Computed values

PBE gives BaAg5 (P6/mmm) (keeping the BaSn5 lattice) an electronic DOS in a window of about ±0.2 eV centered on the Fermi energy of 0.432 states/eV per atom.

MACE-MPA-0 (machine-learned potential) gives MnFePd3Ni3 (P4mm) a modulus of rigidity (Hill average) of 74.55 GPa, a Hill-averaged Young's modulus of 195.0 GPa, an elastic stiffness c11 of 232.0 GPa, an elastic stiffness c12 of 126.6 GPa, an elastic stiffness c13 of 144.5 GPa and an elastic stiffness c33 of 225.4 GPa.

LDA predicts that ordered ZnS0.5Se0.5 (P3m1) ((0001) in-plane biaxial strain of +1.6%) has a reciprocal of the direction-averaged inverse hole effective mass of 0.329 m₀.

PBE predicts that parkerite-type Pd3Bi2Se2 has an electronic DOS in a window of about ±0.4 eV centered on the Fermi energy of 0.341 states/eV per atom.